Calculated properties

r²SCAN run on Ag3 Sn4 (C2/m), (001) surface, 11.1 Å thick film finished: work function Φ = 4.19 eV
HSE06 run on N2 Sc3 Zn1 (P63/mmc), Cd dopant on a Zn site (Cd_Zn), 1/8 substitution finished: substitution energy E_sub = -0.10 eV
HISS run on NbSiSb (P4/nmm), (101) surface, 6.6 Å film finished: density of states N(E) averaged over approximately E_F ± 0.2 eV = 0.546 states/eV per atom
TM run on Ca1 Ir1 Ni1 P2 (I-4m2) finished: density of states N(E) averaged over approximately E_F ± 0.2 eV = 0.625 states/eV per atom